Calculated properties

Q: What does harmonic transition-state theory on RPBE//rev-vdW-DF2 give for the surface reaction CH3CH2I_ads → C2H5_ads + I_ads on Mo(110) with 1.7 × 10¹⁴ cm⁻² of preadsorbed C6H6 (1.75 nm² cell) (remark: any barrier to entering the layer is left out; further bonds break past the saddle)?
A: The log10 of the probability of reaction per impinging gas molecule at 300 °C, provided the layer does not block it is -2.6.

Q: What does harmonic transition-state theory on RPBE//rev-vdW-DF2 give for the reaction Ru(dmbd)(CO)3* → Ru(CH3C(CH2)C(CH2)CH2)(CO)3* + H* on Ru(10-15) precovered with 1.2 dmbd per nm² (1.69 nm² cell, dmbd: 2,3-dimethylbutadiene) (remark: may be too fast, as any rise to the separated fragments isn't counted)?
A: The log10 of the probability of reaction per impinging gas molecule at 300 °C, provided the layer does not block it is -8.7.